Computed values

crystal; system; functional; remark; result
bare ruthenium(0001); "reaction Ru(EtCp)2 → C14H17Ru* + H* (by C-H scission; Ru(EtCp)2 = bis(ethylcyclopentadienyl)ruthenium) at a full inhibitor layer of pivalic acid (bound by tBuCOOH → C5H9O2* + ½ H2; 3.8 per nm²), less one molecule per cell,, 1.57 nm² periodic slab, gas held at 10 Pa"; transition-state theory on rev-vdW-DF2//r2SCAN+rVV10; "not checked against measurements; a higher saddle may lie on the way; an unconfirmed saddle; the inhibitors move aside, over an unknown barrier; with estimated vibrations"; "Arrhenius parameter Ea for the rate constant from the adsorbed state at 250 °C 0.69 eV; decadic logarithm of the rate coefficient in s⁻¹ for reaction out of the adsorbed state at 250 °C 6.2; log10(k_rev/s⁻¹) at 250 °C 7.0; log10 of the probability of reaction per gas-surface collision at 250 °C -8.2"
hydroxylated ZrO2(-111) in the monoclinic phase, with 4.5 bridging OH/nm²; reaction OH* + aniline → NHPh* + H2O, 1.33 nm² periodic slab, gas held at 10 Pa; transition-state theory on optB88-vdW//r2SCAN+rVV10; "r2SCAN+rVV10 missed its lab check on sticking probabilities; includes a rearrangement of the surface"; "Arrhenius parameter Ea for the rate constant from the adsorbed state at 250 °C 0.40 eV; decadic logarithm of the rate coefficient in s⁻¹ for reaction out of the adsorbed state at 250 °C 8.6"
amorphous Si3N4 with 4.3 NH2 and 4.3 NH per nm²; "reaction N-H* + MoCl5 → N-MoCl4* + HCl at a full inhibitor layer of acetylacetone (enol) (bound by Hacac + NH2* → C5H7O2* + NH3; 3.4 per nm²), less one molecule per cell,, 1.16 nm² cell, gas at 10 Pa"; transition-state theory on rev-vdW-DF2//r2SCAN+rVV10; "not checked against measurements; from a constrained structure, not a true saddle; its edge-sharing tetrahedra may be unusually reactive; one patch of a glass that a learned potential made; the slab has a lower form; the true top may be higher; with estimated vibrations"; "Arrhenius parameter Ea for the rate constant from the adsorbed state at 400 °C 1.82 eV; decadic logarithm of the rate coefficient in s⁻¹ for reaction out of the adsorbed state at 400 °C -0.4; log10 of the probability of reaction per gas-surface collision at 400 °C -9.6"
bare amorphous HfO2; "reaction [C6H7N]* + MoCl5 → [C6H7N]·MoCl5 at a full inhibitor layer of aniline (bound by aniline → C6H6N* + H*; 1.7 per nm²), 1.19 nm² cell, gas at 10 Pa"; transition-state theory on r2SCAN+rVV10; "not checked against measurements; one patch of a glass that a learned potential made; with estimated vibrations"; "Arrhenius parameter Ea for the rate constant from the adsorbed state at 400 °C 1.53 eV; log10(ν / s⁻¹) of the reaction out of the adsorbed state at 400 °C 13.2; decadic logarithm of the rate coefficient in s⁻¹ for reaction out of the adsorbed state at 400 °C 1.7; log10 of the probability of reaction per gas-surface collision at 400 °C -6.5"
bare tungsten(110); "reaction [CHO2]* + MoCl5 → Cl* + [CHO2]MoCl4* at a full inhibitor layer of HCOOH (bound by HCOOH → CHO2* + ½ H2; 7.4 per nm²), 1.48 nm² periodic slab, gas held at 10 Pa"; transition-state theory on r2SCAN+rVV10; "not checked against measurements; with estimated vibrations"; "Arrhenius parameter Ea for the rate constant from the adsorbed state at 400 °C 1.59 eV; log10(ν / s⁻¹) of the reaction out of the adsorbed state at 400 °C 13.2; decadic logarithm of the rate coefficient in s⁻¹ for reaction out of the adsorbed state at 400 °C 1.3; log10(k_rev/s⁻¹) at 400 °C 4.7; lg(rf / s⁻¹) per site, reverse reaction excluded, T = 400 °C 1.1"
bare copper(111); "reaction RuO4 → RuO3* + O* at a full inhibitor layer of 3-hexyne (bound by hexyne → C6H9* + ½ H2; 2.7 per nm²), 1.48 nm² periodic slab, gas held at 10 Pa"; transition-state theory on rev-vdW-DF2//r2SCAN+rVV10; "not checked against measurements; the inhibitors move aside, over an unknown barrier; with estimated vibrations"; "Arrhenius parameter Ea for the rate constant from the adsorbed state at 250 °C 0.61 eV; decadic logarithm of the rate coefficient in s⁻¹ for reaction out of the adsorbed state at 250 °C 7.3; log10(k_rev/s⁻¹) at 250 °C 10.3; lg(rf / s⁻¹) per site, reverse reaction excluded, T = 250 °C 4.3"
bare molybdenum(110); "reaction [C5H14NSi]* + Mo(NtBu)2(NMe2)2 → NMe2* + [C5H14NSi]Mo(NtBu)2(NMe2)* (Mo(NtBu)2(NMe2)2 = bis(tert-butylimido)bis(dimethylamido)molybdenum) at a full inhibitor layer of (dimethylamino)trimethylsilane (bound by SiMe3(NMe2) → SiC5H14N* + ½ H2; 2.0 per nm²), 1.54 nm² periodic slab, gas held at 10 Pa"; transition-state theory on r2SCAN+rVV10; "not checked against measurements; with estimated vibrations"; "Arrhenius parameter Ea for the rate constant from the adsorbed state at 250 °C 1.30 eV; log10(ν / s⁻¹) of the reaction out of the adsorbed state at 250 °C 9.5; decadic logarithm of the rate coefficient in s⁻¹ for reaction out of the adsorbed state at 250 °C -3.0; log10(k_rev/s⁻¹) at 250 °C 2.5; lg(rf / s⁻¹) per site, reverse reaction excluded, T = 250 °C -7.2"
amorphous Al2O3 with 7.2×10¹⁴ OH/cm²; "reaction O-H* + MoO2Cl2 → O-MoO2Cl* + HCl at a full inhibitor layer of CF3COOH (bound by CF3COOH + OH* → C2O2F3* + H2O; 3.6 per nm²), 1.11 nm² periodic slab, gas held at 10 Pa"; transition-state theory on ωB97M-V//r2SCAN+rVV10; "not checked against measurements; an unconfirmed saddle; one patch of a glass that a learned potential made; the slab has a lower form; with estimated vibrations"; "Arrhenius parameter Ea for the rate constant from the adsorbed state at 400 °C 1.54 eV; decadic logarithm of the rate coefficient in s⁻¹ for reaction out of the adsorbed state at 400 °C 1.7; log10 of the probability of reaction per gas-surface collision at 400 °C -10.4"
bare TiN(100); "reaction [C5H7O2]* + Ru(C6H6)(chd) → [C5H7O2]Ru(C6H6)* + chd (Ru(C6H6)(chd) = (benzene)(1,3-cyclohexadiene)ruthenium) at a full inhibitor layer of acetylacetone (enol) (bound by Hacac → C5H7O2* + ½ H2; 3.4 per nm²), 1.78 nm² cell, gas at 10 Pa"; transition-state theory on r2SCAN+rVV10; "not checked against measurements; from a constrained structure, not a true saddle; its electronic state is in doubt; with estimated vibrations"; "Arrhenius parameter Ea for the rate constant from the adsorbed state at 250 °C 5.34 eV; log10(ν / s⁻¹) of the reaction out of the adsorbed state at 250 °C 13.0; decadic logarithm of the rate coefficient in s⁻¹ for reaction out of the adsorbed state at 250 °C -38.4"
methylated a-SiO2 slab modeling SiOCH, bearing 2.8 Si-CH3 groups and 1.4 OH groups per nm²; "reaction [C4H11O3Si]* + Ru(tmm)(CO)3 → [C4H11O3Si]Ru(tmm)(CO)2* + CO (Ru(tmm)(CO)3 = tricarbonyl(trimethylenemethane)ruthenium) at a full inhibitor layer of butyltrihydroxysilane (bound by Si(nBu)(OH)3 → SiC4H11O3* + H*; 2.8 per nm²), 1.45 nm² periodic slab, gas held at 10 Pa"; transition-state theory on r2SCAN+rVV10; "not checked against measurements; an unconfirmed saddle; one patch of a glass that a learned potential made; the slab may have a lower form; with estimated vibrations"; "Arrhenius parameter Ea for the rate constant from the adsorbed state at 250 °C 1.89 eV; log10(ν / s⁻¹) of the reaction out of the adsorbed state at 250 °C 13.1; decadic logarithm of the rate coefficient in s⁻¹ for reaction out of the adsorbed state at 250 °C -5.1; log10(k_rev/s⁻¹) at 250 °C 8.3; log10 of the probability of reaction per gas-surface collision at 250 °C -17.8"
amorphous Ta2O5 with 4.7×10¹⁴ OH/cm²; "reaction Ru(tmm)(CO)3 → Ru(tmm)(CO)2* + CO (Ru(tmm)(CO)3 = tricarbonyl(trimethylenemethane)ruthenium) at a full inhibitor layer of acetylacetone (enol) (bound by Hacac + OH* → C5H7O2* + H2O; 3.1 per nm²), 1.27 nm² periodic slab, gas held at 10 Pa"; transition-state theory on r2SCAN+rVV10; "not checked against measurements; an unconfirmed saddle; one patch of a glass that a learned potential made; the slab has a lower form; with estimated vibrations"; "Arrhenius parameter Ea for the rate constant from the adsorbed state at 250 °C 2.00 eV; log10(ν / s⁻¹) of the reaction out of the adsorbed state at 250 °C 12.8; decadic logarithm of the rate coefficient in s⁻¹ for reaction out of the adsorbed state at 250 °C -6.5; log10(k_rev/s⁻¹) at 250 °C 7.9; log10 of the probability of reaction per gas-surface collision at 250 °C -18.2"
amorphous InGaZnO4 with 6.9 OH per nm²; "reaction [C6H5N]H* + Hf(NMe2)4 → [C6H5N]Hf(NMe2)3* + HNMe2 (Hf(NMe2)4 = tetrakis(dimethylamido)hafnium) at a full inhibitor layer of aniline (bound by aniline + OH* → C6H6N* + H2O; 4.3 per nm²), 1.16 nm² cell, gas at 10 Pa"; transition-state theory on r2SCAN+rVV10; "not checked against measurements; a higher saddle may lie on the way; from a constrained structure, not a true saddle; one patch of a glass that a learned potential made; the slab has a lower form; with estimated vibrations"; "Arrhenius parameter Ea for the rate constant from the adsorbed state at 250 °C 3.07 eV; log10(ν / s⁻¹) of the reaction out of the adsorbed state at 250 °C 9.6; decadic logarithm of the rate coefficient in s⁻¹ for reaction out of the adsorbed state at 250 °C -20.0; log10 of the probability of reaction per gas-surface collision at 250 °C -32.0"